Calculated properties

## silver(I,III) oxide (AgO) [P4_2/mmc]
MACE-MPA-0 (machine-learned potential) results
lowest Γ-point phonon frequency excluding acoustic modes (imaginary reported as negative): 91.77 cm^-1